First-principles data

Compound  Functional  Breaking W-C bond distance at the TS [Å]  Magnitude of the imaginary frequency at the transition state in the rigid-slab approximation [cm^-1]  net atomic Bader charges summed over the adsorbate in the transition state [e]  Zero-point energy correction to the forward activation energy [eV]
dissociation step *W(CO)2 → *W(CO) + *CO on the (110) facet of W  rev-vdW-DF2  4.02  26  -1.49  0.02